## Nb2C (niobium carbide) (space group Pnma), Bi_{Nb} (site 2 of 2), 1/16 substitution
r2SCAN results
density of states within about 0.4 eV of the Fermi level: 0.387 states/eV per atom

## CdSiSbAs (space group I212121)
r2SCAN results
formation energy: -0.07 eV/atom

## NiCo2S4 (nickel cobalt sulfide) (space group I41/amd)
r2SCAN results
density of states within about 0.4 eV of the Fermi level: 0.542 states/eV per atom

## MoO2Cl2 (space group Pmc21), 2D slab, number of layers: 1
mTASK results
ionization potential: 8.75 eV

## Ag2CuSbSe4 (space group I-42m), (100) surface, 11.5 Å film
r2SCAN results
remark: doubtful
work function: 5.06 eV

## Zr2TiSe3Te3 (space group Cm)
r2SCAN+rVV10 results
volume: 27.4 Å³/atom

## BaRuZnP (barium ruthenium zinc phosphide) (space group P4/nmm)
PET-OMAD-S (machine-learned potential) results
lowest optical phonon at the zone centre (negative if imaginary): 37.75 cm⁻¹

## SnGeSe4 (space group Pc), Ge_{i}^{0}, 36-atom cell, chemical potentials of the pure elements
LDA results
remark: doubtful: it includes the strain energy of another functional's geometry
formation energy: 0.39 eV